Computed values

Within rVV10, a neutral Br vacancy in CaInClBr2 (#63) (supercell size: 30 atoms, reference: pure elements) is found to have an E_f of 4.13 eV.
the Cs2PdS2(010) surface (#71) (film 11.0 angstroms in thickness) was studied in r²SCAN, where its specific surface energy equals 0.51 J/m².
The (11-20) surface of BaPd2Ge (P63/mmc) (8.8 Å film) was studied in GGA-PBEsol, where its computed bandgap equals 0.00 eV.
the Ba4PdCuZn2(11-20) surface (#187) (film 6.7 angstroms in thickness) was studied in GGA-PBEsol, where its specific surface energy equals 0.57 J/m².
Within MACE-MPA-0 (machine-learned potential), La3Bi2Te (#164) is found to have a min. optical phonon freq. at Γ (imag. as negative) of 57.82 cm^-1.
A Cu dopant on a Mn site in Sc2TiMnSi2 (#115) (on 1 of 4 sublattice sites) was studied in r²SCAN (remark: doubtful), where its energy of substitution equals 0.59 eV.
Within HSE, Sr4Bi2S (#139) is found to have an average volume per atom of 37.9 Å³ per atom.
Within r²SCAN, a neutral La vacancy in LaPt2Al3 (#191) (supercell size: 36 atoms, reference: pure elements) is found to have an E_f of 4.58 eV.